First-principles data

crystal & space group & system & functional & calculated band gap [eV] & observed \\
\hline
MgY2SiO6 & R-3 & - & r2SCAN & 5.81 & - \\
BaCdBiH (barium cadmium bismuth hydride) & P3m1 & - & HSE06 & 0.87 & - \\
Ge3P2As & C2/m & - & HSE06 & 0.00 & - \\
CdSe (cadmium selenide) & P4$_{2}$/mnm & - & r2SCAN & 1.21 & CdSe (phase not stated): band gap 1.7 eV (bulk macrocrystals) \\
MoVSe$_{4}$ (molybdenum vanadium selenide) & P-6m2 & - & HSE06 & 0.30 & - \\
ZrNbW$_{2}$C$_{2}$ (zirconium niobium tungsten carbide) & Pm & - & r2SCAN+rVV10 & 0.00 & - \\
GaAl$_{2}$As$_{2}$Sb & Imm2 & - & PBEsol+D3(BJ) & 1.06 & - \\
In5GaS8 & I-4 & at 2 GPa & HISS & 0.00 & - \\
V-Cr-W compound V$_{3}$Cr$_{4}$W$_{5}$ & Imm2 & - & BEEF-vdW & 0.00 & - \\
Rb2TeBrCl5 & Cm & - & PBEsol & 2.38 & - \\
ordered Sr$_{0.25}$Ca$_{0.75}$Te$_{0.5}$S$_{0.5}$ & Cmmm & (001) biaxial strain, ε = -0.75% & HSE06 & 2.66 & - \\
Mo-Rh-Ni compound Mo$_{2}$RhNi & I4/mmm & - & HSE06 & 0.00 & - \\
CaPtGe & P63/mmc & - & r2SCAN+SOC & 0.00 & - \\
ordered Sc$_{0.5}$In$_{0.25}$Al$_{0.25}$N & Pm & (010) biaxial strain, ε = +1% & HSE06 & 2.90 & - \\
Sn$_{3}$TeSe$_{5}$ & R3 & (0001) biaxial strain, ε = +0.75% & r2SCAN+rVV10 & 0.53 & - \\
Zn$_{2}$HfO$_{4}$ (zinc hafnium oxide) & C2/m & (010) biaxial strain, ε = -0.5% & DD-RSH-CAM+SOC & 6.19 & - \\